{"formula": "the reaction PF* → F* + P* on Al/Ru-terminated RuAl(110)", "xc": "r2SCAN+rVV10//rev-vdW-DF2", "remark": "not checked against measurements; the slab's lower magnetic state isn't used", "reaction energy (each species adsorbed separately) [eV]": -0.58}
{"formula": "gaseous Y(allyl)3⁻", "case": "doublet, anion of: tris(allyl)yttrium", "xc": "ωB97X-D3(BJ)", "zero-point energy [eV]": 5.489}
{"formula": "MoOCl₃(ads) → MoCl₃(ads) + O(ads) on Mo(110) at a B precoverage of 23.2 nm⁻²", "case": "slab cell with a surface area of 1.12 nm²", "xc": "r2SCAN+rVV10//rev-vdW-DF2", "remark": "the same calculation in rev-vdW-DF2 missed its lab check on clean surfaces' barriers; the barrier may be too high, as the path starts above the reactants' lowest state", "activation barrier from the adsorbed reactant [eV]": 1.21, "energy of the transition state relative to the gas-phase reactant [eV]": -2.28, "energy of the transition state less that on the clean surface, both relative to the gas [eV]": 2.91}
{"formula": "polar orthorhombic (Pca21) ZrO2 with Sn on 6.25% of the cation sites", "case": "(111) film at 0% biaxial strain, one quasi-random Zr30Sn2O64 cell, uniform polarization reversal with the polar and spacer layers swapping roles", "xc": "r2SCAN+rVV10", "volume per cation site (at the transition state) [Å³]": 33.94, "theoretical band gap (at the transition state) [eV]": 4.45}
{"formula": "reaction of MoO(CH₃O)₂Cl₂ with CH₃OH to form MoO(CH₃O)₃Cl and HCl in the gas phase", "xc": "ωB97X-D3(BJ)", "activation entropy at 298 K and 1 bar (from separated reactants, singlet path) [J/(mol K)]": -163.8, "zero-point contribution to the activation enthalpy (from separated reactants, singlet path) [kJ/mol]": -7.8}
{"formula": "the gas-phase ligand exchange RuH3Cl + SiH4 → RuH4 + SiH3Cl", "xc": "ωB97X-D3(BJ)", "Si-H distance (reacting bond in the second reactant) [Å]": 1.48, "Si-H Mayer bond order (reacting bond in the second reactant)": 0.96, "Hirshfeld charge on the Si in the second reactant [e]": 0.29}
{"formula": "first saddle point for aqueous hydrolysis of the Si-N bond of SiF₃-N(SiH₃)₂, a cluster model of silicon nitride, by water", "case": "no further explicit waters, etchant at 1 mol/L, associative path; at this point: Si-O forms", "xc": "ωB97M-V/SMD//B3LYP-D4", "Si-N Wiberg bond order (bond to the leaving group)": 0.80, "intrinsic atomic orbital charge on the central Si [e]": 2.02, "intrinsic atomic orbital charge on the leaving N [e]": -1.35, "Si-O Wiberg bond order (forming bond)": 0.19}
{"formula": "SiO2 on GaN(1-100)", "case": "Ga atom (bonded to 3 N at 1.85 to 1.88 Å; 2.3 Å from the defect's centre; 1.0 Å into the GaN from the interface) at a Ga dangling bond (backed by three N) with added H (charge +2; 0.3 Å into the amorphous SiO2 from the interface) in a stack", "xc": "PBEsol ΔSCF on HSE06 geometries", "remark": "atoms' shifts narrowly missed their lab check; one small model of the interface; the passivant doesn't stay bonded at the defect; a bond of the stack has broken; the defect has rebonded away from its first site; a final state kept from drawing electrons into an empty level", "core-level Ga 2p binding-energy shift (relative to the same atom without the defect) [eV]": 2.33, "initial-state part of the Ga 2p shift (relative to the same atom without the defect) [eV]": 2.41, "final-state (screening) part of the Ga 2p shift (relative to the same atom without the defect) [eV]": -0.08}
{"formula": "gas-phase dissociative ionization e⁻ + ScCl2(SMe) → ScCl2 + SMe⁺ (rearranged) + 2 e⁻", "xc": "ωB97M-V//ωB97X-D3(BJ)", "remark": "not checked against measurements; unsure, as CCSD(T) disagrees", "thermochemical threshold energy at 0 K [eV]": 11.46}
{"formula": "L10 TiAl(101) / 2.9 O atoms per nm² / L10 TiAl(101) junction", "case": "stacking from bottom to top, close-packed rows parallel, leads aligned", "xc": "PBEsol + Landauer transport", "remark": "the same calculation in r2SCAN missed its lab check on sharp joins of pure metals; an idealized interface; its magnetic state is unsure", "specific resistance of one spin channel alone (spin up) [fΩ m²]": 3.36, "specific resistance of one spin channel alone (spin down) [fΩ m²]": 3.36}
{"formula": "a-HfO₂-coated MoS₂ monolayer", "case": "O atom (bonded to 3 Hf at 2.02 to 2.25 Å; 1.9 Å from the defect's centre; 4.9 Å into the amorphous HfO2 from the interface) at an O vacancy (charge +2; 5.1 Å into the amorphous HfO2 from the interface) in a stack", "xc": "HSE06 ΔSCF on HSE06+D3(BJ) geometries", "remark": "atoms' shifts narrowly missed their lab check; one small model of the interface; includes a wider rearrangement of the stack", "core-level O 1s binding-energy shift (relative to the same atom without the defect) [eV]": 0.64}
{"formula": "Nb₄N₃", "sg": "I4/mmm", "case": "Zr diffusing by the vacancy mechanism, Nb-site substitutional–vacancy pair, vacancy also on the Nb site", "xc": "r2SCAN", "remark": "not checked against measurements; activation energies built on it missed their lab check", "migration barrier (within the (001) plane) [eV]": 4.07, "upper bound on the migration barrier (in all three dimensions) [eV]": 4.45, "top of the highest hop in which the guest moves (above the lowest guest-vacancy pair) [eV]": 3.01}